Q: What does r²SCAN give for MgPt2Ge (Cmcm, no. 63)?
A: The B_0 is 146 GPa.